We ran HSE12 on As1 Be4 Li4 P3 in Imm2, orthorhombic and found that its v_t (polycrystal) is 4.428 km s⁻¹ and its Debye temperature from elastic wave velocities is 599.6 K. When Ag2 Cd1 Ge1 S3 Se1 in Cm, monoclinic is calculated with PET-MAD-S 1.6+D3(BJ) (machine-learned potential), the v_t (polycrystal) is 1.622 km s⁻¹ and the Debye temperature from elastic wave velocities is 190.9 K. We ran DFT-PBEsol on Ge1 Hg1 Li2 S2 Se2 in C2, monoclinic and found that its v_t (polycrystal) is 1.810 km s⁻¹ and its Debye temperature from elastic wave velocities is 214.3 K. We ran PET-MAD-S 1.6+D3(BJ) (machine-learned potential) on Al3 Bi3 Cd2 Te3 Zn1 in Cm, monoclinic and found that its v_t (polycrystal) is 1.831 km s⁻¹ and its Debye temperature from elastic wave velocities is 191.7 K.